{"compound": "HfSnO4", "space_group": "No. 115", "method": "LAK", "remark": "doubtful: it includes the strain energy of another functional's geometry", "energy of formation [eV per atom]": -2.87}
{"compound": "Pb3Ti2O7", "space_group": "No. 139", "method": "DFT (PBEsol)", "energy of formation [eV per atom]": -2.13}
{"compound": "TaSiC2", "space_group": "No. 186", "method": "rSCAN", "remark": "doubtful: it includes the strain energy of another functional's geometry", "energy of formation [eV per atom]": 0.00}
{"compound": "Mn2Ni4ZnSi", "space_group": "No. 166", "method": "optB88-vdW", "remark": "doubtful: it includes the strain energy of another functional's geometry", "energy of formation [eV per atom]": -0.22}
{"compound": "Cd5MgS5Se", "space_group": "No. 156", "method": "DFT (PBEsol)", "energy of formation [eV per atom]": -0.74}
{"compound": "Ni9Pt2Mn", "space_group": "No. 123", "method": "DFT-LDA", "remark": "doubtful: it includes the strain energy of another functional's geometry", "energy of formation [eV per atom]": 0.01}
{"compound": "DyYFe2O6", "space_group": "Pmc21", "method": "PBE+U", "energy of formation [eV per atom]": -2.90}
{"compound": "BC2P", "space_group": "No. 25", "method": "SevenNet-l3i5 (machine-learned potential)", "remark": "doubtful: it relaxed to a cell whose proportions differ from the given one's by over 8%", "energy of formation [eV per atom]": 0.27}